the asymmetric 54.0° grain boundary (-2 -11 8)/(-4 -1 2) (Σ63) in fcc Rh was studied in PBEsol (remark: not checked against measurements), where its GB energy equals 1.78 J m-2.
the Σ29 (730)[001] symmetric tilt grain boundary in bcc W was studied in PBEsol (remark: the same calculation in r2SCAN missed its lab check), where its GB energy equals 2.824 J m-2.
hcp Ru (30-37)[1-210] symmetric tilt boundary was studied in r²SCAN (remark: this method missed its lab check), where its GB energy equals 1.579 J m-2 and its interfacial excess volume per unit area equals 0.18 Å.
the asymmetric 44.4° grain boundary (1 -11 5)/(-1 -1 1) (Σ21) in fcc Cu was studied in PBEsol (remark: not checked against measurements), where its GB energy equals 0.96 J m-2.
the Σ17(223)[1-10] symmetric tilt grain boundary of fcc aluminum was studied in PBEsol (remark: the same calculation in r2SCAN missed its lab check), where its GB energy equals 0.440 J m-2.
Within r²SCAN, the Σ9 (110)/(-7-78)[1-10] asymmetric tilt grain boundary in bcc Mo (remark: this method missed its lab check) is found to have a GB energy of 2.262 J m-2 and an interfacial excess volume per unit area of 0.27 Å.
the Σ21 (111) twist grain boundary in fcc Ir was studied in PBEsol (remark: the same calculation in r2SCAN missed its lab check), where its GB energy equals 0.950 J m-2.